Relaxed structures from a DFT study of Ir on Si's site at the 30° Shockley partial in Si (Fd-3m)

They can include metastable forms and reference structures, such as a clean host or a free molecule. Learned potentials proposed many of the starting structures, and made any amorphous part.

The defect in the dipole's cell (IrSi575, net moment 1 μB), relaxed in r2SCAN:
576
Lattice="20.5541 -18.8822 0.9265 19.5229 18.8822 -0.7957 0 0 15.3992" pbc="T T T"
Si 11.992 9.03 -0.32
Si 27.566 9.826 -0.259
Si 16.5 5.887 -0.151
Si 25.383 6.67 -0.17
Si 25.362 9.019 -0.181
Si 14.232 9.811 -0.205
Si 14.257 12.18 -0.186
Si 16.552 3.531 -0.085
Si 23.231 3.529 -0.07
Si 23.173 5.882 -0.122
Si 18.726 6.666 -0.122
Si 18.707 9.022 -0.138
Si 20.931 9.805 -0.133
Si 20.939 12.162 -0.106
Si 23.159 12.948 -0.13
Si 16.499 12.957 -0.121
Si 16.555 15.318 -0.051
Si 23.193 15.305 -0.066
Si 21.022 2.739 -0.045
Si 18.799 16.108 -0.021
Si 12.38 -0.412 0.142
Si 18.917 -0.399 0.083
Si 14.553 0.388 0.069
Si 21.122 0.386 0.062
Si 12.423 -2.78 0.268
Si 25.762 -2.743 0.252
Si 28.089 -6.657 0.401
Si 10.288 -6.036 0.44
Si 10.284 -3.727 0.439
Si 30.331 -3.437 0.441
Si 30.324 -5.831 0.5
Si 8.047 -6.725 0.559
Si 5.877 -2.773 0.672
Si 32.6 -2.703 0.817
Si 5.951 -0.392 0.848
Si 3.787 0.409 0.938
Si 39.547 -0.406 1.06
Si 37.355 0.4 1.11
Si 4.061 2.764 1.159
Si 6.33 3.53 1.241
Si 32.817 -0.355 1.26
Si 6.375 5.895 1.317
Si 33.103 3.621 1.434
Si 33.128 5.957 1.498
Si 8.624 6.648 1.517
Si 28.692 6.724 1.623
Si 28.684 9.061 1.64
Si 10.874 9.842 1.576
Si 9.186 -0.625 1.717
Si 10.95 2.693 1.68
Si 30.9 2.882 1.662
Si 13.136 5.879 1.679
Si 26.5 5.898 1.747
Si 15.357 9.03 1.734
Si 13.175 3.516 1.762
Si 26.548 3.546 1.796
Si 19.843 5.879 1.812
Si 15.367 6.667 1.757
Si 22.06 6.663 1.804
Si 22.038 9.016 1.789
Si 17.589 9.81 1.781
Si 24.254 9.799 1.754
Si 24.254 12.148 1.777
Si 17.606 12.17 1.808
Si 19.836 12.953 1.827
Si 28.83 -0.376 1.947
Si 24.481 0.392 1.942
Si 17.682 2.743 1.863
Si 24.351 2.745 1.857
Si 19.9 3.525 1.869
Si 19.885 15.31 1.897
Si 22.111 16.106 1.882
Si 15.599 -0.401 2.043
Si 22.276 -0.4 1.979
Si 11.246 0.367 2.038
Si 17.804 0.39 2.005
Si 17.933 -16.114 2.072
Si 20.169 -15.319 2.062
Si 20.235 -12.963 2.148
Si 20.18 -3.536 2.113
Si 15.726 -2.755 2.13
Si 22.398 -2.753 2.118
Si 15.818 -12.156 2.208
Si 22.465 -12.18 2.165
Si 15.821 -9.808 2.234
Si 22.483 -9.82 2.196
Si 18.037 -9.026 2.194
Si 24.717 -9.041 2.243
Si 18.016 -6.673 2.181
Si 24.708 -6.678 2.221
Si 13.57 -5.906 2.247
Si 20.233 -5.89 2.17
Si 13.528 -3.553 2.195
Si 26.903 -3.526 2.218
Si 26.939 -5.889 2.299
Si 9.17 -2.884 2.331
Si 29.127 -2.703 2.298
Si 30.888 0.62 2.264
Si 29.199 -9.851 2.4
Si 11.381 -9.053 2.366
Si 11.372 -6.718 2.381
Si 31.449 -6.657 2.459
Si 6.942 -5.956 2.503
Si 6.961 -3.617 2.547
Si 33.698 -5.9 2.654
Si 33.743 -3.534 2.726
Si 7.256 0.365 2.696
Si 36.012 -2.772 2.81
Si 2.715 -0.406 2.856
Si 0.523 0.398 2.905
Si 36.287 -0.416 3.029
Si 34.123 0.388 3.115
Si 7.477 2.706 3.149
Si 34.197 2.765 3.299
Si 32.025 6.723 3.442
Si 9.747 3.433 3.535
Si 9.752 5.825 3.476
Si 11.991 9.03 3.53
Si 29.786 3.72 3.553
Si 29.786 6.028 3.554
Si 11.987 6.649 3.577
Si 14.23 9.814 3.646
Si 27.579 9.814 3.593
Si 14.319 2.736 3.729
Si 27.651 2.77 3.722
Si 16.495 5.883 3.699
Si 23.181 5.882 3.728
Si 18.721 6.664 3.728
Si 25.39 6.675 3.68
Si 18.706 9.022 3.709
Si 25.367 9.025 3.67
Si 20.931 9.806 3.716
Si 14.251 12.183 3.667
Si 20.945 12.164 3.741
Si 23.167 12.95 3.717
Si 16.494 12.954 3.736
Si 27.697 0.402 3.845
Si 21.029 2.741 3.804
Si 16.546 3.525 3.768
Si 23.236 3.528 3.781
Si 16.547 15.313 3.811
Si 23.215 15.308 3.778
Si 18.787 16.105 3.836
Si 18.959 -0.396 3.921
Si 25.526 -0.399 3.916
Si 21.164 0.388 3.902
Si 21.262 -16.116 3.982
Si 16.877 -15.312 4.034
Si 23.508 -15.322 4.013
Si 19.058 -2.75 4.028
Si 12.227 -0.429 4.049
Si 14.44 0.385 3.95
Si 16.915 -12.957 4.112
Si 23.572 -12.963 4.093
Si 19.135 -12.173 4.084
Si 19.144 -9.816 4.115
Si 21.368 -9.034 4.118
Si 21.35 -6.677 4.104
Si 16.903 -5.892 4.108
Si 23.575 -5.898 4.131
Si 16.85 -3.539 4.054
Si 23.526 -3.542 4.066
Si 12.416 -2.775 4.126
Si 25.745 -2.746 4.105
Si 25.815 -12.188 4.159
Si 25.841 -9.821 4.181
Si 14.713 -9.028 4.169
Si 14.693 -6.679 4.16
Si 28.091 -6.66 4.25
Si 12.507 -9.829 4.256
Si 28.082 -9.04 4.298
Si 10.243 -5.91 4.302
Si 30.33 -5.841 4.346
Si 10.224 -3.551 4.305
Si 30.344 -3.452 4.284
Si 8.044 -6.723 4.412
Si 5.918 -2.792 4.514
Si 32.629 -2.734 4.649
Si 6.132 -0.43 4.635
Si 3.924 0.391 4.74
Si 30.936 0.612 4.718
Si 39.492 -0.409 4.95
Si 32.988 -0.404 5.013
Si 37.299 0.394 5.013
Si 4.079 2.755 4.994
Si 6.343 3.519 5.072
Si 33.13 3.614 5.241
Si 6.382 5.887 5.158
Si 33.139 5.95 5.336
Si 30.933 2.864 5.376
Si 8.629 6.645 5.362
Si 10.873 9.841 5.427
Si 10.922 2.68 5.545
Si 13.126 5.868 5.533
Si 28.696 6.724 5.516
Si 28.687 9.06 5.512
Si 13.159 3.5 5.616
Si 26.542 3.547 5.648
Si 26.5 5.899 5.601
Si 15.36 6.66 5.608
Si 15.354 9.023 5.582
Si 22.037 9.015 5.638
Si 17.589 9.802 5.63
Si 24.252 9.796 5.605
Si 24.249 12.145 5.632
Si 28.99 -0.358 5.696
Si 17.688 2.745 5.711
Si 24.346 2.745 5.716
Si 19.905 3.527 5.719
Si 19.845 5.881 5.66
Si 22.062 6.662 5.651
Si 17.611 12.161 5.654
Si 19.841 12.949 5.674
Si 19.895 15.307 5.739
Si 22.123 16.106 5.722
Si 15.634 -0.401 5.848
Si 17.831 0.392 5.827
Si 24.447 0.391 5.838
Si 17.953 -16.119 5.942
Si 20.18 -15.32 5.927
Si 22.251 -0.402 5.859
Si 20.233 -12.962 6.002
Si 22.463 -12.175 6.019
Si 22.485 -9.815 6.047
Si 18.038 -9.026 6.046
Si 18.014 -6.673 6.035
Si 20.231 -5.891 6.023
Si 13.534 -3.556 6.044
Si 20.176 -3.537 5.967
Si 15.732 -2.755 5.972
Si 22.392 -2.755 5.972
Si 11.089 0.348 5.989
Si 15.825 -12.156 6.053
Si 15.822 -9.807 6.084
Si 24.719 -9.035 6.095
Si 24.714 -6.671 6.071
Si 13.576 -5.909 6.09
Si 26.948 -5.88 6.145
Si 26.918 -3.512 6.063
Si 29.154 -2.692 6.132
Si 29.199 -9.854 6.249
Si 11.388 -9.067 6.187
Si 11.379 -6.731 6.18
Si 31.444 -6.658 6.314
Si 9.143 -2.874 6.311
Si 6.935 -5.958 6.359
Si 6.942 -3.621 6.427
Si 33.691 -5.902 6.513
Si 33.731 -3.536 6.591
Si 35.994 -2.77 6.67
Si 2.78 -0.407 6.652
Si 0.587 0.396 6.713
Si 7.09 0.393 6.65
Si 36.155 -0.406 6.924
Si 9.141 -0.621 6.964
Si 33.949 0.415 7.027
Si 7.445 2.724 7.018
Si 34.162 2.776 7.142
Si 9.744 5.83 7.33
Si 32.034 6.709 7.29
Si 9.73 3.441 7.391
Si 29.854 3.547 7.382
Si 29.832 5.906 7.394
Si 11.983 6.649 7.428
Si 11.991 9.029 7.379
Si 27.568 9.825 7.442
Si 16.499 5.888 7.549
Si 25.384 6.669 7.531
Si 25.363 9.018 7.521
Si 14.232 9.808 7.495
Si 14.258 12.175 7.514
Si 27.858 0.419 7.64
Si 14.332 2.735 7.575
Si 27.666 2.765 7.563
Si 16.552 3.531 7.616
Si 23.236 3.529 7.637
Si 23.174 5.881 7.579
Si 18.725 6.667 7.578
Si 18.706 9.023 7.562
Si 20.93 9.805 7.567
Si 20.938 12.162 7.594
Si 16.501 12.947 7.579
Si 23.158 12.948 7.57
Si 16.563 15.304 7.648
Si 23.193 15.305 7.634
Si 25.643 -0.396 7.735
Si 21.026 2.74 7.659
Si 18.804 16.103 7.678
Si 21.293 -16.118 7.828
Si 12.38 -0.412 7.842
Si 18.918 -0.398 7.784
Si 14.552 0.388 7.769
Si 21.123 0.386 7.764
Si 16.862 -15.322 7.888
Si 23.531 -15.324 7.855
Si 23.578 -12.965 7.938
Si 19.129 -12.176 7.936
Si 16.842 -3.538 7.907
Si 23.534 -3.536 7.914
Si 19.05 -2.752 7.881
Si 16.907 -12.963 7.964
Si 25.821 -12.194 8.004
Si 19.144 -9.818 7.966
Si 25.842 -9.825 8.029
Si 14.707 -9.035 8.02
Si 21.368 -9.033 7.969
Si 14.683 -6.685 8.013
Si 21.355 -6.676 7.953
Si 16.893 -5.893 7.959
Si 23.581 -5.894 7.98
Si 12.423 -2.78 7.969
Si 25.76 -2.746 7.952
Si 12.495 -9.825 8.105
Si 28.081 -9.043 8.147
Si 28.086 -6.662 8.101
Si 10.29 -6.039 8.145
Si 10.285 -3.729 8.142
Si 30.325 -3.45 8.139
Si 30.32 -5.84 8.2
Si 8.048 -6.726 8.26
Si 5.876 -2.773 8.372
Si 32.595 -2.729 8.512
Si 5.951 -0.392 8.548
Si 3.786 0.409 8.638
Si 39.557 -0.411 8.758
Si 37.367 0.391 8.806
Si 4.062 2.763 8.859
Si 6.33 3.53 8.941
Si 32.816 -0.394 8.956
Si 6.374 5.894 9.017
Si 33.127 3.595 9.115
Si 33.138 5.931 9.196
Si 8.624 6.647 9.217
Si 30.919 2.877 9.346
Si 28.702 6.717 9.316
Si 28.689 9.054 9.338
Si 10.874 9.84 9.277
Si 9.185 -0.624 9.419
Si 10.949 2.694 9.38
Si 13.135 5.879 9.379
Si 26.509 5.895 9.444
Si 15.356 9.03 9.435
Si 13.173 3.516 9.461
Si 26.572 3.542 9.503
Si 19.843 5.88 9.512
Si 15.366 6.667 9.458
Si 22.061 6.663 9.504
Si 22.038 9.016 9.489
Si 17.589 9.809 9.483
Si 24.254 9.798 9.454
Si 24.254 12.147 9.477
Si 17.606 12.169 9.511
Si 19.836 12.952 9.528
Si 24.488 0.39 9.644
Si 17.682 2.743 9.564
Si 24.367 2.744 9.562
Si 19.9 3.525 9.57
Si 19.886 15.309 9.599
Si 22.112 16.106 9.583
Si 15.598 -0.402 9.743
Si 22.28 -0.4 9.68
Si 28.845 -0.373 9.65
Si 11.246 0.367 9.738
Si 17.803 0.39 9.705
Si 17.977 -16.124 9.774
Si 20.198 -15.321 9.766
Si 20.18 -3.536 9.814
Si 15.726 -2.756 9.83
Si 22.398 -2.753 9.819
Si 20.235 -12.965 9.85
Si 15.82 -12.162 9.908
Si 22.465 -12.179 9.866
Si 15.821 -9.813 9.933
Si 22.484 -9.82 9.897
Si 18.036 -9.029 9.894
Si 24.717 -9.04 9.943
Si 18.016 -6.675 9.881
Si 24.708 -6.678 9.922
Si 13.571 -5.909 9.947
Si 20.233 -5.891 9.87
Si 13.527 -3.555 9.895
Si 26.905 -3.525 9.918
Si 26.94 -5.889 9.999
Si 9.169 -2.884 10.031
Si 29.13 -2.703 9.998
Si 30.906 0.623 9.964
Si 29.199 -9.852 10.101
Si 11.392 -9.079 10.063
Si 11.378 -6.737 10.08
Si 31.449 -6.659 10.16
Si 6.942 -5.956 10.203
Si 6.96 -3.618 10.248
Si 33.699 -5.906 10.355
Si 33.744 -3.542 10.425
Si 7.255 0.366 10.397
Si 36.019 -2.789 10.507
Si 2.716 -0.407 10.557
Si 0.525 0.397 10.606
Si 36.312 -0.441 10.724
Si 34.143 0.333 10.782
Si 7.476 2.706 10.85
Si 34.229 2.688 10.948
Si 9.746 3.433 11.236
Si 9.751 5.825 11.176
Si 32.035 6.68 11.153
Si 11.991 9.03 11.231
Si 29.835 3.724 11.252
Si 29.787 6.028 11.252
Si 11.987 6.649 11.277
Si 14.23 9.814 11.348
Si 27.582 9.81 11.29
Si 14.318 2.735 11.428
Si 27.684 2.767 11.435
Si 16.494 5.883 11.399
Si 23.184 5.881 11.426
Si 18.721 6.664 11.428
Si 25.394 6.673 11.376
Si 18.706 9.022 11.41
Si 25.369 9.023 11.368
Si 20.93 9.806 11.416
Si 14.251 12.183 11.37
Si 20.944 12.164 11.442
Si 16.493 12.953 11.44
Si 23.167 12.95 11.417
Si 27.712 0.403 11.549
Si 21.031 2.74 11.503
Si 16.544 3.525 11.467
Si 23.241 3.527 11.479
Si 16.546 15.313 11.517
Si 23.214 15.308 11.479
Si 18.786 16.106 11.536
Si 18.959 -0.397 11.62
Si 25.537 -0.396 11.618
Si 14.44 0.385 11.65
Si 21.164 0.387 11.601
Si 21.273 -16.117 11.69
Si 16.891 -15.326 11.722
Si 23.515 -15.322 11.718
Si 19.057 -2.752 11.728
Si 12.227 -0.43 11.748
Si 16.905 -12.972 11.814
Si 23.573 -12.963 11.794
Si 19.126 -12.179 11.786
Si 19.141 -9.821 11.815
Si 21.365 -9.036 11.819
Si 21.349 -6.678 11.804
Si 16.901 -5.896 11.807
Si 23.576 -5.898 11.831
Si 16.849 -3.542 11.754
Si 23.528 -3.541 11.766
Si 12.416 -2.776 11.825
Si 25.749 -2.744 11.806
Si 25.815 -12.188 11.86
Si 25.842 -9.82 11.882
Si 14.711 -9.036 11.869
Si 14.691 -6.685 11.86
Si 12.514 -9.856 11.963
Si 28.082 -9.04 11.998
Si 28.091 -6.66 11.95
Si 10.245 -5.917 11.997
Si 30.329 -5.841 12.047
Si 10.225 -3.555 12.002
Si 30.344 -3.453 11.984
Si 8.045 -6.726 12.11
Si 5.917 -2.792 12.214
Si 32.625 -2.731 12.344
Si 6.131 -0.43 12.336
Si 3.923 0.391 12.442
Si 30.965 0.662 12.42
Si 32.996 -0.403 12.699
Si 39.491 -0.408 12.652
Si 37.298 0.396 12.713
Si 4.08 2.755 12.699
Si 6.344 3.52 12.775
Ir 33.19 3.608 12.854
Si 6.383 5.888 12.858
Si 31.025 2.929 13.102
Si 33.096 5.891 13.1
Si 8.629 6.646 13.062
Si 10.874 9.843 13.128
Si 10.922 2.68 13.245
Si 13.126 5.869 13.233
Si 28.697 6.723 13.216
Si 28.686 9.059 13.211
Si 13.158 3.501 13.316
Si 26.552 3.547 13.346
Si 26.501 5.9 13.3
Si 15.361 6.66 13.308
Si 22.062 6.662 13.349
Si 15.355 9.024 13.283
Si 22.037 9.015 13.337
Si 17.589 9.803 13.332
Si 24.253 9.796 13.302
Si 24.249 12.145 13.331
Si 29.01 -0.335 13.401
Si 17.686 2.744 13.409
Si 24.352 2.744 13.413
Si 19.903 3.526 13.416
Si 19.846 5.88 13.358
Si 17.61 12.163 13.357
Si 19.84 12.951 13.375
Si 19.893 15.309 13.441
Si 22.122 16.107 13.423
Si 15.633 -0.402 13.547
Si 17.83 0.391 13.525
Si 24.448 0.39 13.536
Si 17.947 -16.117 13.641
Si 20.176 -15.32 13.629
Si 22.251 -0.403 13.557
Si 20.231 -12.962 13.702
Si 22.462 -12.174 13.718
Si 22.486 -9.814 13.746
Si 18.028 -9.039 13.745
Si 18.008 -6.682 13.735
Si 20.227 -5.897 13.722
Si 13.534 -3.558 13.743
Si 20.174 -3.541 13.666
Si 15.731 -2.756 13.671
Si 22.391 -2.757 13.671
Si 11.09 0.348 13.688
Si 15.798 -12.188 13.757
Si 15.807 -9.825 13.784
Si 24.72 -9.032 13.794
Si 24.717 -6.667 13.771
Si 13.575 -5.91 13.788
Si 26.953 -5.873 13.845
Si 26.926 -3.502 13.763
Si 29.165 -2.677 13.833
Si 29.2 -9.853 13.949
Si 11.387 -9.07 13.882
Si 11.379 -6.733 13.876
Si 31.444 -6.655 14.014
Si 9.143 -2.875 14.008
Si 6.936 -5.959 14.057
Si 6.943 -3.622 14.126
Si 33.689 -5.895 14.214
Si 33.726 -3.524 14.292
Si 7.091 0.394 14.35
Si 35.985 -2.753 14.369
Si 2.777 -0.405 14.354
Si 0.584 0.399 14.416
Si 36.14 -0.382 14.624
Si 9.142 -0.622 14.661
Si 33.93 0.457 14.709
Si 7.447 2.724 14.719
Si 34.078 2.849 14.805
Si 9.745 5.83 15.03
Si 32.01 6.744 15.011
Si 9.732 3.442 15.092
Si 29.857 3.556 15.086
Si 29.821 5.915 15.105
Si 11.983 6.649 15.128
Si 27.855 0.424 15.337
Si 14.332 2.735 15.274
Si 27.665 2.77 15.265
Si 25.641 -0.392 15.434
Si 21.284 -16.115 15.532
Si 16.825 -15.305 15.563
Si 23.525 -15.323 15.558
Si 23.578 -12.964 15.636
Si 19.128 -12.172 15.635
Si 16.841 -3.538 15.605
Si 23.535 -3.534 15.613
Si 19.05 -2.752 15.579
Si 16.906 -12.955 15.664
Si 25.821 -12.193 15.703
Si 19.143 -9.816 15.664
Si 25.844 -9.823 15.729
Si 14.705 -9.034 15.72
Si 21.368 -9.032 15.668
Si 14.683 -6.684 15.711
Si 21.355 -6.675 15.652
Si 16.893 -5.892 15.658
Si 23.582 -5.892 15.679
Si 12.486 -9.796 15.813
Si 28.083 -9.039 15.846
